formula & space group & system & theory & result \\
\hline
Ta-Ni compound Ta$_{5}$Ni$_{8}$ & R$\bar{3}$m, No. 166 & (10$\bar{1}$1) slab, 12.2 Å thick film & vdW-DF3-opt2 & density of states within about 0.2 eV of the Fermi energy 0.937 states/eV per atom \\
Ta-Ru-Ni-Sn compound Ta$_{2}$RuNiSn$_{2}$ & I$\bar{4}$2d, No. 122 & osmium on the ruthenium site ($\mathrm{Os_{Ru}}$), 1 of 4 replaced & PET-OMat-S (machine-learned potential) & substitutional energy 0.18 eV \\